wurtzite GaN, F_i-B_Ga, charge 0, spin 1/2, about Cs symmetry, nucleus: Ga with 4 N at 1.92 to 1.95 Å, 1.92 Å from the atom with the most spin by r2SCAN on HSE06 geometries (remark: the isotropic part lacks core polarization; in a test radical the isotropic part was over 25% off the all-electron value) -> isotropic ⁶⁹Ga hyperfine coupling a -43.8 MHz, axial ⁶⁹Ga hyperfine coupling b (A∥ = a + 2b) 2.68 MHz